We ran MACE-MPA-0 (machine-learned potential) on PdW₄ in Fmmm, No. 69 and found that its lowest optical phonon at the zone centre (negative if imaginary) is -43.57 cm⁻¹. We ran GLLB-SC on CdClI in P2₁/m, No. 11 (+3.6% [001] uniaxial strain, lateral dimensions fixed) (remark: doubtful) and found that its hole mass (harmonic mean over directions) is 0.785 m_e. When SbSe₂ in C2/m, No. 12 is calculated with TASK, the calculated smallest direct gap is 1.552 eV. We ran r²SCAN on AlGaInAs₃ in P3m1, No. 156 and found that its lowest optical phonon at the zone centre (negative if imaginary) is 50.31 cm⁻¹.